Computed values

Task: estimate the r²SCAN+rVV10 with HSE06 band edges result for a FePt(001) (P4/mmm) contact on BeS(110) (F-43m) (remark: this method failed a lab check: a barrier's change between two metals on one substrate).
Answer: Schottky barrier height for electrons 1.49 eV and Schottky barrier height for holes 2.59 eV

Q: What does r²SCAN+rVV10 give for the WN(10-12) (P-6m2)/CaS(100) (Fm-3m) interface (remark: this method failed a lab check: work of separation)?
A: The W_sep is 1.33 J/m².

Q: What does r²SCAN+rVV10 with HSE06 band edges give for P4/nmm LaOF(100) on Ia-3 Pr2O3(110) (remark: 4f levels left out)?
A: The valence band step from the substrate to the film is -0.177 eV and the conduction band step from the substrate to the film is 1.17 eV.

Q: What does r²SCAN+rVV10 with HSE06 band edges give for CsF(100) (Fm-3m) on InGaO3(11-20) (P6_3/mmc)?
A: The valence band step from the substrate to the film is -2.25 eV and the conduction band step from the substrate to the film is 1.80 eV.